Calculated properties

Within r²SCAN, Ac2HfN2Se2 in No. 139 (in the Ac2HfN2S2 lattice) is found to have a median energy of the optical transitions of 5.997 eV.
PdGeS in No. 29 was studied in mBJ, where its median energy of the optical transitions equals 2.442 eV.
AlB2N3 in No. 186 was studied in r²SCAN, where its median energy of the optical transitions equals 11.17 eV.
Within r²SCAN, Sr2HfTiO6 in P4/mmm is found to have a median energy of the optical transitions of 7.833 eV.